Calculations on V4Mo in R-3m (at 12 GPa) with AM05 yield a volume of 12.8 Å3/atom.
Calculations on orthorhombic GaZn2SrGe in Imm2, No. 44 with PET-MAD-S 1.6 (machine-learned potential) yield a volume of 20.1 Å3/atom.
Calculations on Ga2AsSb in P-4m2 with r²SCAN yield a volume of 25.7 Å3/atom.
Calculations on monoclinic PdCsBr3 in C2/m, No. 12 (+4.5% biaxial strain in the (100) plane) with r²SCAN yield a volume of 39.1 Å3/atom.